formula & space group & case & theory & lowest Al–In antisite pair formation energy [eV] \\
\hline
InAlSb2 & P-4m2 & elements: Al and In & HSE06 & -0.04 \\